hexagonal La$_2$O$_3$ (P$\bar{3}$m1, no. 164), Hf-vacancy pair (Hf$_{La}$–V$_{O}$), charge -3, spin 1, on the O site with 4 La at a mean 2.39 Å, about Cs symmetry, nucleus: La with 6 O at 2.38 to 3.01 Å, with the most spin by r2SCAN on HSE06 geometries (remark: the ground state is unsure) => local spin population from Voronoi analysis 0.388 electrons
ZrHfO$_4$ (Pc, no. 7), Mn-on-Hf substitution (Mn$_{Hf}$), polar orthorhombic phase, Hf and Zr in alternate (001) planes, charge +1, spin 2, about C1 symmetry, nucleus: Zr with 7 O at 2.02 to 2.33 Å, 3.28 Å from the atom with the most spin by HSE06 (remark: a state with opposed spins is lower; the ground state is unsure) => local spin population from Voronoi analysis 0.004 electrons, s-projected spin magnetization within the atom's PAW sphere 0.002 electrons, p-orbital spin population in the atom's PAW sphere 0.001 electrons, d-orbital spin population in the atom's PAW sphere 0.002 electrons
zinc-blende InP (F-43m), Ga on P's site, charge -1, spin 1/2, about C1 symmetry, nucleus: P with 4 In at 2.56 to 2.58 Å, 4.21 Å from the atom with the most spin by HSE06 => local spin population from Voronoi analysis 0.066 electrons, s-projected spin magnetization within the atom's PAW sphere 0.004 electrons, p-orbital spin population in the atom's PAW sphere 0.033 electrons, d-orbital spin population in the atom's PAW sphere 0.001 electrons
diamond cubic Si (Fd-3m), Zn on Si's site next to interstitial Cr, charge -1, spin 5/2, about C3v symmetry, nucleus: Cr with 1 Zn at 2.48 Å and 9 Si at 2.51 to 2.78 Å, part of the defect and with the most spin by DD-PBE0 on HSE06 geometries => local spin population from Voronoi analysis 3.599 electrons
α-Al$_2$O$_3$ (R$\bar{3}$c, no. 167), Y-Zr pair (Y$_{Al}$–Zr$_{Al}$), charge -1, spin 1, about C1 symmetry, nucleus: Y with 6 O at 2.10 to 2.30 Å, part of the defect, 2.7 Å from the atom with the most spin by PBEsol on HSE06 geometries => local spin population from Voronoi analysis 0.343 electrons
ferroelectric orthorhombic HfO$_2$, F-Si pair (F$_{O}$–Si$_{Hf}$), charge 0, spin 1/2, on the O site with 3 Hf at a mean 2.10 Å, about C1 symmetry, nucleus: Hf with 7 O at 2.02 to 2.26 Å, 3.39 Å from the atom with the most spin by PBEsol on HSE06 geometries (remark: this charge is never the stable one; the electron may be partly the host's own) => local spin population from Voronoi analysis 0.011 electrons
diamond-cubic Ge (Fd-3m), Ga on Ge's site next to a vacancy of Ge, at the measured lattice, charge 0, spin 1/2, about Cs symmetry, nucleus: Ge with 4 Ge at 2.45 to 2.47 Å, 4.15 Å from the atom with the most spin by PBEsol on HSE06 geometries (remark: sensitive to the k-mesh) => local spin population from Voronoi analysis 0.026 electrons
zinc-blende SiGe (F-43m), Mn on Si's site, an ordered alloy, charge 0, spin 3/2, about C3v symmetry, nucleus: Ge with 3 Si at 2.38 Å and 1 Mn at 2.45 Å, 2.45 Å from the atom with the most spin by HSE06 (remark: may be spin-contaminated; sensitive to the k-mesh) => local spin population from Voronoi analysis -0.005 electrons, s-projected spin magnetization within the atom's PAW sphere -0.006 electrons, p-orbital spin population in the atom's PAW sphere -0.027 electrons, d-orbital spin population in the atom's PAW sphere 0.004 electrons
β-Si$_3$N$_4$ (P6$_3$/m, no. 176), C-Hf pair (C$_{Si}$–Hf$_{Si}$), charge -1, spin 1/2, about Cs symmetry, nucleus: Si with 4 N at 1.73 to 1.74 Å, 2.65 Å from the atom with the most spin, mean of 2 alike by PBEsol on HSE06 geometries => local spin population from Voronoi analysis 0.018 electrons
α-quartz SiO2 (P3221), Zr on Si's site next to interstitial F, charge 0, spin 1/2, about C1 symmetry, nucleus: Si with 4 O at 1.60 to 1.62 Å, 4.58 Å from the atom with the most spin by HSE06 => local spin population from Voronoi analysis 0.000 electrons
GaN, F-Zn pair (F$_{N}$–Zn$_{Ga}$), charge 0, spin 1/2, about C1 symmetry, nucleus: F with 2 Ga at 1.98 to 1.99 Å and 1 Zn at 2.20 Å, part of the defect, 2.64 Å from the atom with the most spin by HSE06 (remark: this charge is never the stable one) => local spin population from Voronoi analysis 0.129 electrons, s-projected spin magnetization within the atom's PAW sphere 0.013 electrons, p-orbital spin population in the atom's PAW sphere 0.032 electrons
monoclinic ZrO$_2$ (P2$_1$/c, no. 14), Ta-Y pair (Ta$_{Zr}$–Y$_{Zr}$), charge +1, spin 1/2, about C1 symmetry, nucleus: Ta with 7 O at 1.91 to 2.23 Å, part of the defect, 3.71 Å from the atom with the most spin by PBEsol on HSE06 geometries => local spin population from Voronoi analysis -0.003 electrons
HfSiO$_4$ (I4$_1$/amd, no. 141), P-vacancy pair (P$_{Si}$–V$_{O}$), charge 0, spin 1/2, about Cs symmetry, nucleus: Hf with 7 O at 2.11 to 2.26 Å, with the most spin by DD-PBE0 on HSE06 geometries (remark: this charge is never the stable one) => local spin population from Voronoi analysis 0.358 electrons
4H-SiC (P63mc), Mg on Si's site next to O on C's site, 4H polytype, charge -1, spin 1/2, on the hexagonal site of C and the quasi-cubic site of Si, about Cs symmetry, nucleus: Si with 4 C at 1.89 to 1.90 Å, 2.7 Å from the atom with the most spin by DD-PBE0 on HSE06 geometries => local spin population from Voronoi analysis 0.059 electrons
cassiterite (SnO$_2$), In-on-Sn substitution (In$_{Sn}$), charge +1, spin 1, about C2v symmetry, nucleus: Sn with 6 O at 2.04 to 2.07 Å, 4.76 Å from the atom with the most spin, mean of 2 alike by r2SCAN on HSE06 geometries => local spin population from Voronoi analysis -0.001 electrons
C-type Y$_2$O$_3$, Bi-on-Y substitution (Bi$_{Y}$), charge -3, spin 1/2, on the Y site with 6 O at a mean 2.28 Å, about C1 symmetry, nucleus: Y with 6 O at 2.13 to 2.48 Å, 3.28 Å from the atom with the most spin by r2SCAN on HSE06 geometries (remark: this charge is never the stable one) => local spin population from Voronoi analysis 0.082 electrons